With r2SCAN+rVV10, we obtain for one Ne atom in amorphous Zr2Al2O7 network (at one cell's bottleneck, in a ring of 2 Al, 3 Zr and 5 O atoms, centred 1.5 Å from the nearest atom of the undisturbed glass, closest contact Ne to O 2.22 Å, at the transition state) (remark: a learned potential made the glass; bonds of the glass change) a harmonic wavenumber of the guest with the glass held still (highest mode) of 420 cm-1 and a harmonic wavenumber of the guest with the glass held still (2nd highest mode) of 270 cm-1.